According to r2SCAN + spin-orbit coupling, mobile holes (h⁺) in orthorhombic Ca<sub>2</sub>Ge (remark: The undoped crystal's own electrons and holes change the coefficient by 10 μV/K or more up to 10¹⁸ per cm³ at 600 K and up to 10¹⁹ at 900 K, and the second set's often at heavier doping and lower temperature too. Those values, of which some even have their sign reversed, hang on the gap, and on giving electrons and holes the same relaxation time. r2SCAN usually makes a gap too narrow. HSE06 gives these bands a gap of 0.74 eV) has a S at carrier concentration 1e+18 cm⁻³ and T = 300 K of 458 uV/K, a S at carrier concentration 1e+19 cm⁻³ and T = 300 K of 264 uV/K, a S at carrier concentration 1e+20 cm⁻³ and T = 300 K of 101 uV/K and a S at carrier concentration 1e+21 cm⁻³ and T = 300 K of 20 uV/K.